DFT results

## Mo2CH (space group I41/amd)
GGA-PBEsol results
atomic volume: 9.5 Å³/atom

## ThCs2Cl6 (space group Fm-3m, no. 225), window: 100 400
GGA-PBEsol results
frequency of the most intense Raman mode in the 100–400 cm⁻¹ range: 110 cm^-1
dS/dΩ of the strongest Raman line within 100–400 cm⁻¹: 342.4 10⁻⁹ per cm and steradian
total Raman scattering efficiency in the 100–400 cm⁻¹ range (excluding LO modes): 464.7 10⁻⁹ per cm and steradian
fraction of the full spectrum's integrated Raman intensity due to the strongest line from 100 to 400 cm⁻¹: 74 %
highest Γ-point phonon frequency without LO–TO splitting: 301 cm^-1

## PClO3 (space group P21)
vdW-DF3-opt2 results
calculated E_gap: 2.81 eV

## GaTl2RbF6 (space group Fm-3m, no. 225)
HSE06 results
calculated E_gap: 5.97 eV